Computed values

We ran r2SCAN+rVV10 on HfO₂ (polar orthorhombic Pca2₁) doped with Al on 6.25% of the cation sublattice and charge-balanced by vacancies on 1.56% of O sites (ε_biax = -3%, (001) film, one Hf₃₀Al₂O₆₃ SQS, monodomain, axes: 1 long, 3 along P (P = 0 in fluorite)) (remark: not checked against measurements) and found that its C11 is 453 GPa, its C22 is 427 GPa, its C33 is 462 GPa, its C23 is 171 GPa, its C13 is 139 GPa and its C12 is 220 GPa.

We ran LDA on wurtzite AlN with O on 6.25% of the anion sites and compensating vacancies on 2.08% of the cation sites ((0001) film at +1% biaxial strain, Al47N45O3 cell, single domain) (remark: not checked against measurements) and found that its C11 is 362 GPa, its C12 is 124 GPa, its C13 is 109 GPa, its C33 is 321 GPa and its C44 is 115 GPa.

We ran PBEsol on wurtzite GaN doped with 33.3% Gd on the cation sites ((0001) layer biaxially strained by 0%, one quasi-random Ga₃₂Gd₁₆N₄₈ structure, one polar domain) (remark: not checked against measurements) and found that its C11 is 217 GPa, its C12 is 118 GPa, its C13 is 112 GPa, its C33 is 210 GPa and its C44 is 55 GPa.

We ran PBEsol on wurtzite-type ZnO containing 4.17 at.% substitutional sulfur on an anion basis (Zn₄₈O₄₆S₂ supercell, zero stress, monodomain) (remark: not checked against measurements) and found that its C11 is 197 GPa, its C12 is 119 GPa, its C13 is 106 GPa, its C33 is 213 GPa and its C44 is 36 GPa.

We ran PBEsol on wurtzite AlN doped with 8.33% B on the cation sites ((0001) layer biaxially strained by -2%, one quasi-random Al₄₄B₄N₄₈ structure, one polar domain) (remark: not checked against measurements) and found that its C11 is 434 GPa, its C12 is 171 GPa, its C13 is 115 GPa, its C33 is 421 GPa and its C44 is 109 GPa.

When polar orthorhombic (Pca21) HfO₂ with Te on 6.25% of the cation sites (stress-free, one Hf₃₀Te₂O₆₄ SQS, monodomain, 1 = long axis, 3 = polarization direction with fluorite as the nonpolar reference) is calculated with LDA (remark: not checked against measurements), the C11 is 410 GPa, the C22 is 399 GPa, the C33 is 388 GPa, the C23 is 138 GPa, the C13 is 134 GPa and the C12 is 169 GPa.

When HfO₂ (polar orthorhombic Pca2₁) doped with Sr on 6.25% of the cation sublattice and charge-balanced by vacancies on 3.12% of O sites (ε_biax = +2%, (111) film, one Hf₃₀Sr₂O₆₂ SQS, monodomain, axes: 1 long, 3 along P (P = 0 in fluorite)) is calculated with PBEsol (remark: not checked against measurements; the polar phase is strongly distorted), the C11 is 280 GPa, the C22 is 347 GPa, the C33 is 357 GPa, the C23 is 105 GPa, the C13 is 82 GPa and the C12 is 97 GPa.

When wurtzite Al0.83Sc0.17N with In on 4.17% of the cation sites (stress-free, one quasi-random Al38Sc8In2N48 cell, single domain) is calculated with r2SCAN (remark: not checked against measurements), the C11 is 341 GPa, the C12 is 140 GPa, the C13 is 121 GPa, the C33 is 291 GPa and the C44 is 105 GPa.

We ran HSE06 on polar orthorhombic (Pca21) ZrO2 with Y on 6.25% of the cation sites, compensating vacancies on 1.56% of the O sites and uncompensated vacancies on 1.56% of the O sites (stress-free, one quasi-random Zr30Y2O62 cell, single domain, axis 1 the long one and 3 along the polarization as counted from fluorite) (remark: not checked against measurements) and found that its C11 is 330 GPa, its C22 is 382 GPa, its C33 is 379 GPa, its C23 is 127 GPa, its C13 is 102 GPa and its C12 is 132 GPa.

We ran PBEsol on wurtzite GaN with Mg on 8.33% of the cation sites and Hf on 8.33% of the cation sites (stress-free, one quasi-random Ga40Mg4Hf4N48 cell, single domain) (remark: not checked against measurements) and found that its C11 is 305 GPa, its C12 is 128 GPa, its C13 is 102 GPa, its C33 is 304 GPa and its C44 is 81 GPa.

We ran r2SCAN on Pca2₁ HfO₂ with an uncompensated oxygen-vacancy concentration of 3.12% of the O sublattice (epitaxial (001) film, +2% in-plane biaxial strain, Hf₃₂O₆₂ supercell, single domain, 1 = long axis, 3 = direction of P with fluorite as reference) (remark: not checked against measurements) and found that its C11 is 256 GPa, its C22 is 373 GPa, its C33 is 343 GPa, its C23 is 105 GPa, its C13 is 65 GPa and its C12 is 78 GPa.

We ran r2SCAN+rVV10 on Hf₀.₅Zr₀.₅O₂ (polar orthorhombic Pca2₁) doped with Ca on 3.12% of the cation sublattice and charge-balanced by vacancies on 1.56% of O sites (stress-free, one Zr₁₆Hf₁₅CaO₆₃ SQS, monodomain, 1 = long axis, 3 = polarization direction with fluorite as the nonpolar reference) (remark: not checked against measurements) and found that its C11 is 378 GPa, its C22 is 388 GPa, its C33 is 384 GPa, its C23 is 128 GPa, its C13 is 118 GPa and its C12 is 150 GPa.

We ran HSE06 on Hf₀.₅Zr₀.₅O₂ (polar orthorhombic Pca2₁) doped with In on 12.5% of the cation sublattice and charge-balanced by vacancies on 3.12% of O sites (stress-free, one Hf₁₄Zr₁₄In₄O₆₂ SQS, monodomain, 1 = long axis, 3 = polarization direction with fluorite as the nonpolar reference) (remark: not checked against measurements) and found that its C11 is 294 GPa, its C22 is 381 GPa, its C33 is 387 GPa, its C23 is 127 GPa, its C13 is 87 GPa and its C12 is 115 GPa.

We ran r2SCAN+rVV10 on wurtzite AlN doped with 50% Sc on the cation sites ((0001) layer biaxially strained by -2%, one quasi-random Al₂₄Sc₂₄N₄₈ structure, one polar domain) (remark: not checked against measurements) and found that its C11 is 293 GPa, its C12 is 164 GPa, its C13 is 143 GPa, its C33 is 163 GPa and its C44 is 97 GPa.

When polar orthorhombic (Pca21) ZrO2 with In on 6.25% of the cation sites and Nb on 6.25% of the cation sites (stress-free, one quasi-random Zr28In2Nb2O64 cell, single domain, axis 1 the long one and 3 along the polarization as counted from fluorite) is calculated with r2SCAN (remark: not checked against measurements), the C11 is 320 GPa, the C22 is 376 GPa, the C33 is 370 GPa, the C23 is 124 GPa, the C13 is 90 GPa and the C12 is 123 GPa.

We ran LDA on hexagonal wurtzite Al₀.₇₅Sc₀.₂₅N having Zn on 18.8% of its cation sites and compensating vacancies on 6.25% of its N sites (single-domain, fully relaxed Al₂₇Sc₁₂Zn₉N₄₅ supercell, one special quasi-random structure) (remark: not checked against measurements) and found that its C11 is 258 GPa, its C12 is 134 GPa, its C13 is 114 GPa, its C33 is 170 GPa and its C44 is 78 GPa.

When ZrO₂ (polar orthorhombic Pca2₁) doped with Y on 6.25% of the cation sublattice and charge-balanced by vacancies on 1.56% of O sites (ε_biax = 0%, (001) film, one Zr₃₀Y₂O₆₃ SQS, monodomain, axes: 1 long, 3 along P (P = 0 in fluorite)) is calculated with r2SCAN+rVV10 (remark: not checked against measurements), the C11 is 357 GPa, the C22 is 374 GPa, the C33 is 369 GPa, the C23 is 125 GPa, the C13 is 112 GPa and the C12 is 145 GPa.

We ran LDA on wurtzite Ga0.75Sc0.25N with B on 4.17% of the cation sites (stress-free, one quasi-random Ga34Sc12B2N48 cell, single domain) (remark: not checked against measurements) and found that its C11 is 309 GPa, its C12 is 150 GPa, its C13 is 128 GPa, its C33 is 271 GPa and its C44 is 82 GPa.

We ran LDA on polar orthorhombic (Pca21) HfO₂ with Si on 6.25% of the cation sites (ε_biax = -2%, (111) film, one Hf₃₀Si₂O₆₄ SQS, monodomain, axes: 1 long, 3 along P (P = 0 in fluorite)) (remark: not checked against measurements) and found that its C11 is 402 GPa, its C22 is 412 GPa, its C33 is 403 GPa, its C23 is 153 GPa, its C13 is 141 GPa and its C12 is 174 GPa.

When wurtzite AlN with Gd on 16.7% of the cation sites ((0001) film at +2% biaxial strain, one quasi-random Al40Gd8N48 cell, single domain) is calculated with r2SCAN (remark: not checked against measurements), the C11 is 287 GPa, the C12 is 112 GPa, the C13 is 107 GPa, the C33 is 269 GPa and the C44 is 101 GPa.

We ran r2SCAN on wurtzite BeO doped with 41.7% Mg on the cation sites (single-domain, fully relaxed Be₂₈Mg₂₀O₄₈ supercell, one special quasi-random structure) (remark: not checked against measurements) and found that its C11 is 180 GPa, its C12 is 68 GPa, its C13 is 107 GPa, its C33 is 217 GPa and its C44 is 86 GPa.

When La,Ti-codoped polar orthorhombic (Pca2_1) ZrO₂ with La on 12.5% and Ti on 6.25% of the cation sites and compensating vacancies on 3.12% of the O sites (stress-free, one Zr₂₆La₄Ti₂O₆₂ SQS, monodomain, 1 = long axis, 3 = polarization direction with fluorite as the nonpolar reference) is calculated with r2SCAN (remark: not checked against measurements; the polar phase is strongly distorted), the C11 is 284 GPa, the C22 is 352 GPa, the C33 is 336 GPa, the C23 is 124 GPa, the C13 is 88 GPa and the C12 is 128 GPa.

We ran LDA on wz-GaN:Mg,Zr with 25% Mg and 25% Zr as percentages of all cation sites (single-domain, fully relaxed Ga₂₄Mg₁₂Zr₁₂N₄₈ supercell, one special quasi-random structure) (remark: not checked against measurements) and found that its C11 is 252 GPa, its C12 is 134 GPa, its C13 is 121 GPa, its C33 is 162 GPa and its C44 is 73 GPa.

When wurtzite AlN doped with 16.7% B on the cation sites (single-domain, fully relaxed Al₄₀B₈N₄₈ supercell, one special quasi-random structure) is calculated with PBEsol (remark: not checked against measurements), the C11 is 411 GPa, the C12 is 144 GPa, the C13 is 118 GPa, the C33 is 380 GPa and the C44 is 123 GPa.

We ran LDA on polar orthorhombic (Pca21) Hf0.5Zr0.5O2 with Ge on 3.12% of the cation sites and Ti on 3.12% of the cation sites (stress-free, one quasi-random Hf15Zr15GeTiO64 cell, single domain, axis 1 the long one and 3 along the polarization as counted from fluorite) (remark: not checked against measurements) and found that its C11 is 375 GPa, its C22 is 395 GPa, its C33 is 386 GPa, its C23 is 133 GPa, its C13 is 117 GPa and its C12 is 148 GPa.

When ZrO₂ (polar orthorhombic Pca2₁) doped with Ba on 3.12% of the cation sublattice and charge-balanced by vacancies on 1.56% of O sites (ε_biax = 0%, (001) film, one Zr₃₁BaO₆₃ SQS, monodomain, axes: 1 long, 3 along P (P = 0 in fluorite)) is calculated with r2SCAN+rVV10 (remark: not checked against measurements), the C11 is 356 GPa, the C22 is 349 GPa, the C33 is 351 GPa, the C23 is 115 GPa, the C13 is 104 GPa and the C12 is 134 GPa.

We ran r2SCAN on polar orthorhombic (Pca21) Hf0.25Zr0.75O2 with Ce on 6.25% of the cation sites (stress-free, one quasi-random Zr23Hf7Ce2O64 cell, single domain, axis 1 the long one and 3 along the polarization as counted from fluorite) (remark: not checked against measurements) and found that its C11 is 348 GPa, its C22 is 385 GPa, its C33 is 378 GPa, its C23 is 129 GPa, its C13 is 106 GPa and its C12 is 137 GPa.

We ran LDA on polar orthorhombic (Pca21) HfO2 with Ba on 3.12% of the cation sites and compensating vacancies on 1.56% of the O sites ((111) film at +2% biaxial strain, one quasi-random Hf31BaO63 cell, single domain, axis 1 the long one and 3 along the polarization as counted from fluorite) (remark: not checked against measurements) and found that its C11 is 345 GPa, its C22 is 367 GPa, its C33 is 370 GPa, its C23 is 117 GPa, its C13 is 102 GPa and its C12 is 127 GPa.

When ZrO₂ (polar orthorhombic Pca2₁) doped with La on 12.5% of the cation sublattice and charge-balanced by vacancies on 3.12% of O sites (stress-free, one Zr₂₈La₄O₆₂ SQS, monodomain, 1 = long axis, 3 = polarization direction with fluorite as the nonpolar reference) is calculated with HSE06 (remark: not checked against measurements; the polar phase is strongly distorted), the C11 is 271 GPa, the C22 is 374 GPa, the C33 is 360 GPa, the C23 is 127 GPa, the C13 is 81 GPa and the C12 is 106 GPa.

When wurtzite Al₀.₆₇Sc₀.₃₃N with titanium substituted on 6.25% of cation sites and a compensating cation-vacancy concentration of 2.08% of cation sites (single-domain, fully relaxed Al₂₈Sc₁₆Ti₃N₄₈ supercell, one special quasi-random structure) is calculated with LDA (remark: not checked against measurements), the C11 is 299 GPa, the C12 is 172 GPa, the C13 is 143 GPa, the C33 is 144 GPa and the C44 is 118 GPa.

We ran r2SCAN on Hf₀.₅Zr₀.₅O₂ (polar orthorhombic Pca2₁) doped with Ca on 3.12% of the cation sublattice and charge-balanced by vacancies on 1.56% of O sites (ε_biax = +3%, (111) film, one Zr₁₆Hf₁₅CaO₆₃ SQS, monodomain, axes: 1 long, 3 along P (P = 0 in fluorite)) (remark: not checked against measurements) and found that its C11 is 177 GPa, its C22 is 349 GPa, its C33 is 355 GPa, its C23 is 98 GPa, its C13 is 33 GPa and its C12 is 56 GPa.

When Pca2₁ Hf₀.₇₅Zr₀.₂₅O₂ with an uncompensated oxygen-vacancy concentration of 4.69% of the O sublattice (stress-free, one Hf₂₄Zr₈O₆₁ SQS, monodomain, 1 = long axis, 3 = polarization direction with fluorite as the nonpolar reference) is calculated with HSE06 (remark: not checked against measurements), the C11 is 366 GPa, the C22 is 397 GPa, the C33 is 379 GPa, the C23 is 127 GPa, the C13 is 107 GPa and the C12 is 143 GPa.